compound	space group	method	result
Sr2PtZn7	P-4m2	r2SCAN meta-GGA	occupation n_5d per Pt atom 9.4; occupied Pt 5d band centre relative to E_F -3.05 eV; occupation n_3d per Zn atom 10; occupied Zn 3d band centre relative to E_F -7.39 eV
Y4Pd15In	P4/mmm	r2SCAN meta-GGA	occupation n_5p per In atom 1.8; occupied In 5p band centre relative to E_F -3.66 eV
Ba6Pd2P	Pnnm	r2SCAN meta-GGA	occupation n_5p per Ba atom 6.0; occupied Ba 5p band centre relative to E_F -14.42 eV; occupation n_4d per Pd atom 9.7; occupied Pd 4d band centre relative to E_F -2.92 eV; occupation n_3p per P atom 5.0; occupied P 3p band centre relative to E_F -2.07 eV
AgMnOS	P4/nmm	r2SCAN meta-GGA	occupation n_4d per Ag atom 9.8; occupied Ag 4d band centre relative to E_F -3.67 eV; occupation n_3d per Mn atom 5.1; occupied Mn 3d band centre relative to E_F -3.33 eV; occupation n_2p per O atom 5.1; occupied O 2p band centre relative to E_F -5.35 eV
Ca2Ir4Ge3As	P-4m2	r2SCAN meta-GGA	occupation n_5d per Ir atom 8.2; occupied Ir 5d band centre relative to E_F -3.10 eV; occupation n_4s per Ge atom 1.5; occupied Ge 4s band centre relative to E_F -9.59 eV; occupation n_4p per Ge atom 3.0; occupied Ge 4p band centre relative to E_F -4.14 eV
ordered In0.2Ga0.4Al0.4	P4/mbm	r2SCAN meta-GGA	occupation n_5s per In atom 1.2; occupied In 5s band centre relative to E_F -4.50 eV; occupation n_5p per In atom 1.6; occupied In 5p band centre relative to E_F -3.86 eV; occupation n_4s per Ga atom 1.2; occupied Ga 4s band centre relative to E_F -5.56 eV
ordered Nb2Sn0.5Ge0.5B	P-6m2	r2SCAN meta-GGA	occupation n_4s per Ge atom 1.3; occupied Ge 4s band centre relative to E_F -8.69 eV; occupation n_4p per Ge atom 2.7; occupied Ge 4p band centre relative to E_F -2.84 eV; occupation n_2p per B atom 2.4; occupied B 2p band centre relative to E_F -2.99 eV
YAuZnIn	F-43m	r2SCAN meta-GGA	occupation n_4d per Y atom 2.5; occupied Y 4d band centre relative to E_F -2.98 eV; occupation n_5d per Au atom 9.6; occupied Au 5d band centre relative to E_F -5.32 eV; occupation n_3d per Zn atom 10; occupied Zn 3d band centre relative to E_F -7.95 eV
Bi6VO12	R-3	r2SCAN meta-GGA	occupation n_6s per Bi atom 1.7; occupied Bi 6s band centre relative to E_F -8.13 eV; occupation n_6p per Bi atom 1.3; occupied Bi 6p band centre relative to E_F -3.76 eV; occupation n_3d per V atom 2.9; occupied V 3d band centre relative to E_F -3.45 eV
W2FeRh9	P4/mmm	r2SCAN meta-GGA	occupation n_5d per W atom 4.7; occupied W 5d band centre relative to E_F -3.68 eV; occupation n_3d per Fe atom 6.4; occupied Fe 3d band centre relative to E_F -3.82 eV; occupation n_4d per Rh atom 8.2; occupied Rh 4d band centre relative to E_F -3.19 eV
YAu4Ga2Al	R-3m	r2SCAN meta-GGA	occupation n_4d per Y atom 2.2; occupied Y 4d band centre relative to E_F -2.76 eV; occupation n_5d per Au atom 9.6; occupied Au 5d band centre relative to E_F -5.35 eV; occupation n_4s per Ga atom 1.3; occupied Ga 4s band centre relative to E_F -6.61 eV
Na2PtRh2O6	C2/m	r2SCAN meta-GGA	occupation n_5d per Pt atom 7.7; band center ε_5d − E_VBM of occupied Pt states -4.20 eV; occupation n_4d per Rh atom 7.3; band center ε_4d − E_VBM of occupied Rh states -2.25 eV; occupation n_2p per O atom 4.9; band center ε_2p − E_VBM of occupied O states -4.44 eV